Compound	Space group	Method	Shear modulus [GPa]	Young's modulus [GPa]	Poisson ratio	Density [g/cm³]	Hydrostatic bulk modulus [GPa]	Universal anisotropy index
orthorhombic Fe2Te3O9	No. 62	r2SCAN+U	34.7	83.0	0.20	5.27	44.8	0.77